Simulation summary

A neutral Cu vacancy (next to 3 Bi, 2 Cu and 3 Sn) in Au2Cu4Sn5Bi (P3m1) (36-atom cell) was studied in HSE06, where its density of electronic states g(E) within roughly 0.4 eV on either side of the Fermi level equals 0.307 states/eV per atom.
Within B1WC, a Se substitutional on Br (Se_Br) in Li5NBr2 (Immm, no. 71) (substituted fraction x = 1/8) is found to have a calculated largest energy gap near the Fermi level of 2.388 eV, a calculated energy of the lowest unoccupied state relative to the highest occupied state of 0.548 eV, a net spin magnetisation per cell of 1 Bohr magnetons and a maximum local spin moment of 0.362 Bohr magnetons.
the (0 1 0) NiPd2Te2 surface (Ibam, no. 72) (16.9 Å thick film) was studied in HSE06, where its work function Φ equals 4.76 eV.
Within HSE06, a (10-10) slab of Cu6La2Sr (~13 Å slab cut parallel to {11-20} of the hexagonal parent structure, with Li occupying the outermost Cu sites) is found to have a calculated bandgap of 0.00 eV.
Within HSE06, a S substitutional on P (S_P) in In3CuP2Te2 (P-4m2, no. 115) (substituted fraction x = 1/8) is found to have a calculated largest energy gap near the Fermi level of 0.508 eV and a calculated energy of the lowest unoccupied state relative to the highest occupied state of 0.000 eV.
The (100) surface of Cd3Zn2S5 (Imm2) (7.9 Å film) was studied in Stillinger-Weber (force field), where its surface formation energy equals 1.01 J m⁻².
Within r2SCAN, Sr-åkermanite (MgSr2Si2O7) is found to have a formation energy of -3.29 eV per atom. Measurements on it find a formation enthalpy of -921.74 kcal/mol (298 K).
Within AK13, a neutral Mg-on-Nb antisite (site 2 of 2) in MgZrNb2O8 (C2) (24-atom cell) is found to have a net spin magnetisation per cell of 3 Bohr magnetons and a maximum local spin moment of 0.712 Bohr magnetons.
Within PBEsol, a Zn substitutional on In (Zn_In) in In4HfMg3 (C2/m, no. 12) (substituted fraction x = 1/16) is found to have a ΔE_sub of 0.07 eV.
An As substitutional on O (As_O) in RuO2 (Pa-3, no. 205) (substituted fraction x = 1/16) was studied in SevenNet-0 (machine-learned potential), where its ΔE_sub equals 4.17 eV.
the (10-10) PdF3 surface (P321, no. 150) (15.6 Å thick film) was studied in SOGGA (remark: doubtful: it includes the strain energy of another functional's geometry), where its surface formation energy equals 0.36 J m⁻².
O substituting for F in NaSrGaF6 (P312) (16.7% O) was studied in r2SCAN, where its net spin magnetisation per cell equals 1 Bohr magnetons and its maximum local spin moment equals 0.840 Bohr magnetons.
Within r2SCAN, Sc2AsSe (P4/mmm) is found to have a lattice constant a of 3.864 Å and a c-axis length of 5.458 Å.
A S substitutional on Te (S_Te) in Ag2TeI4 (I4/m, no. 87) (substituted fraction x = 1/4) was studied in HSE06, where its lattice constant a equals 8.196 Å, its c-axis length equals 7.895 Å, its average distance from the impurity site to the 4 nearest atoms equals 2.704 Å and its lattice volume change on a per-atom basis equals -1.943 %.
Within WC, Bi2CaF8 (I4/mmm, no. 139) is found to have a CBM effective mass of 0.58 mₑ.
The (110) surface of CaIr2Sn2 (P4/nmm) (4.4 Å film) was studied in HSE06 (remark: doubtful), where its density of electronic states g(E) within roughly 0.2 eV on either side of the Fermi level equals 0.296 states/eV per atom.